ZrWCu6 [Pmm2] / MACE-MPA-0 (machine-learned potential) / shear modulus (Hill average): 46.09 GPa / Young's modulus (Hill average): 125.8 GPa